## gaseous GeH2(NH3)⁺, doublet, cation of: amminedihydridogermanium
ωB97X-D3(BJ) results
zero-point energy EZP: 1.478 eV
lowest normal-mode frequency (harmonic): 132 cm⁻¹
highest vibrational frequency in the harmonic approximation: 3544 cm⁻¹

## wurtzite AlN, Al-site Ni (Ni_Al)
hybrid DFT (HSE06) results
remark: less sure for a partly filled d or f shell; the host's gap may be too narrow; this method missed its lab check
(0/+1) CTL above the VBM: 0.22 eV
(0/+1) CTL below the CBM: 5.38 eV
(-1/0) CTL above the VBM: 2.21 eV
(-1/0) CTL below the CBM: 3.39 eV
(-2/-1) CTL above the VBM: 4.75 eV
(-2/-1) CTL below the CBM: 0.84 eV

## wurtzite GaN (space group P6₃mc), Ga-site Ru (Ru_Ga)
hybrid DFT (HSE06) results
d_min(Ru–N), q = +2: 1.88 Å
Ru off-site displacement, q = +2: 0.07 Å
d_min(Ru–N), q = +1: 1.92 Å
Ru off-site displacement, q = +1: 0.08 Å
d_min(Ru–N), q = 0: 1.99 Å
Ru off-site displacement, q = 0: 0.11 Å

## gas-phase dissociation Nb(NtBu)(NEt2)2⁻ → Nb(NEt2)2⁻ + NtBu
ωB97M-V//ωB97X-D3(BJ) results
remark: not checked against measurements; the double hybrid and the other functionals disagree
dissociation energy at 0 K: 5.52 eV

## In-Ga-Zn oxide (amorphous, 10:1:1 metal atomic ratio), In atom (neighbours O at 2.14, 2.19, 2.19, 2.21 and 2.28 Å; H at 1.82 Å; nearest metal Ga at 3.12 Å; 1.82 Å from the defect) at interstitial H (charge -1; as H on metal; nearest metals In at 1.8 Å, In at 2.1 Å, In at 2.9 Å, In at 2.9 Å and In at 3.2 Å)
r2SCAN ΔSCF results
remark: not checked against measurements; a learned potential made the glass; usually not the lowest form at this charge; without the cell's charged background, about 0.2 eV higher per unit of positive charge
ΔEB(In 3d) with respect to the pristine-film In average: -0.17 eV

## gaseous Fe(CO)2(NCMe), name: (acetonitrile)dicarbonyliron
ωB97M-V//ωB97X-D3(BJ) results
remark: not checked against measurements; a ground state's spin is unsure; spin-contaminated
EA_ad: 0.67 eV

## cubic IrAl (space group Pm3̄m)
DFT (r2SCAN) results
remark: not checked against measurements
ballistic conductance per cross-sectional area of the bulk crystal for [12̄1] transport at 300 K: 0.309 ×10¹⁵ S/m²

## OsAl (space group Pm-3m), randomly placed Al atoms on Os sites, 6.1 per 100 lattice sites, or 12% of the Os sites
DFT (PBEsol) results
DOS at EF: 0.56 states/(eV atom)